Computed values

Crystal, Symmetry, Functional, Result
C₁₁H₁₁AgN₂O₃S, P1̄, r2SCAN+rVV10, elastic constant (C24) 0.2 GPa; elastic constant (C25) 2.0 GPa; elastic constant (C26) 2.2 GPa; elastic constant (C34) 0.9 GPa; elastic constant (C35) 1.6 GPa; elastic constant (C36) 1.1 GPa
Ba₂AgZn₃Sb₄, P4̄m2, r2SCAN+rVV10, absorption of a small sphere in water (400 to 700 nm) 12 μm²/μm³; absorption of a small sphere in water (700 to 1350 nm) 7.7 μm²/μm³
Ba₄SrPa₃O₁₂, Im3̄m, r²SCAN, states at Fermi level with spin-orbit coupling 0.67 per eV per atom
Ca₂NbN₃, Cmc2₁, r2SCAN shifted to the HSE06 gap, onset of direct absorption at 1 per μm 4.02 eV; calculated onset above band gap 0.15 eV; onset of direct absorption at 10 per μm 4.25 eV; direct absorption at 589 nm 0.00 per μm; efficiency of an ideal solar cell 0.5 μm thick by direct absorption 0.0 %
V₄SnGeN₂, P6̄m2, r²SCAN, absorption of a small sphere in water (400 to 700 nm) 15 μm²/μm³; absorption of a small sphere in water (700 to 1350 nm) 4.8 μm²/μm³
Zn₂₈In, I4̄3m, r²SCAN, colour CIELAB (L*) 95; colour CIELAB (a*) 0.00; colour CIELAB (b*) -1; colour CIELAB (C*) 1
Hf₂ZrRh₄Si₄, Immm, r²SCAN, interband ε2 (3 eV) 14; interband ε2 (5 eV) 8.7
Cu2ZnSiTe2Se2, C2, r²SCAN, electron effective mass 0.14 m_e
KNaMnO₂, Cccm, r2SCAN+U, distance to the next valence band of its spin 0.00 eV
Y3RuCu, Pmmn, r²SCAN, colour CIELAB (L*) 79; colour CIELAB (a*) 0.00; colour CIELAB (b*) -1; colour CIELAB (C*) 1
Cd₂SiAs₄, Pnma, r²SCAN, bulk over shear modulus 2.27; longitudinal sound speed 3.90 km/s; transverse sound speed 2.06 km/s; mean sound speed 2.30 km/s; Debye temperature 236 K; minimum lattice thermal conductivity 0.53 W/(m K)
Sr₂NiMoO₆ (strontium nickel molybdate), P2₁/c, r2SCAN+U, mean Bader basin volume (Sr) 15.6 Å³; mean Bader basin volume (Ni) 8.4 Å³; mean Bader basin volume (Mo) 8.1 Å³; mean Bader basin volume (O) 12.4 Å³